DFT results

| formula | symmetry | system | theory | remark | result |
|---|---|---|---|---|---|
| NbTa<sub>2</sub>VS<sub>8</sub> | #47 | -3% (001) biaxial strain | DFT (PBEsol) | - | total magnetic moment per atom 0.01 μ_B/atom |
| Zr<sub>3</sub>HfC<sub>3</sub>N | #160 | +2.4% (0001) biaxial strain | DFT (r2SCAN) | - | lattice constant a 3.380 Å; c-axis length 31.89 Å; density ρ 7.928 g/cm^3; average distance from each atom to its closest neighbor 2.334 Å; distance from nitrogen to the closest atom in its first coordination shell 2.381 Å; longest center-to-vertex distance in the N coordination polyhedron 2.384 Å |
| SnMg<sub>2</sub>SiO<sub>6</sub> | #146 | - | PBEsol+D3(BJ) | without LO-TO splitting | highest Γ-point phonon frequency 707 cm^-1 |
| Ru<sub>2</sub>ZrN<sub>3</sub> | #139 | - | optB88-vdW | - | total magnetic moment per atom 0.21 μ_B/atom |
| Mn2TlS2 | I4/mmm | - | PET-OMat-S (machine-learned potential) | doubtful: it relaxed to a cell whose proportions differ from the given one's by over 8%; without LO-TO splitting | highest Γ-point phonon frequency 363 cm^-1 |
| SnGeO4 | I-4m2 | - | PET-OMAD-S (machine-learned potential) | without LO-TO splitting | highest Γ-point phonon frequency 783 cm^-1 |
| body-centered tetragonal indium metal | - | at 4 GPa | PBE+D4 | doubtful: it relaxed to a cell whose proportions differ from the given one's by over 8% | resistivity–mean free path product in the basal plane 6.876 10⁻¹⁶ Ω m²; ρ<sub>0</sub> × λ (∥ c) 6.280 10⁻¹⁶ Ω m² |
| Al<sub>2</sub>LuLaO<sub>6</sub> | #164 | - | DFT (PBE) | - | mean atomic volume 12.5 Å³ per atom |